Simulation summary

We ran DFT (r2SCAN) on Nd<sub>2</sub>Co<sub>2</sub>SiC [Immm, No. 71] and found that its Weiss constant θ without 4f-electron moments is -67 K.
We ran DFT (r2SCAN) on pyrochlore Sm<sub>2</sub>Tc<sub>2</sub>O<sub>7</sub> and found that its Weiss constant θ without 4f-electron moments is -251 K.
We ran DFT (r2SCAN) on Nd2Tc2O7 [Fd-3m] and found that its Weiss constant θ without 4f-electron moments is -273 K.
When Sm-123 (Ba₂Cu₃O₇Sm) is calculated with DFT (r2SCAN), the Weiss constant θ without 4f-electron moments is -171 K.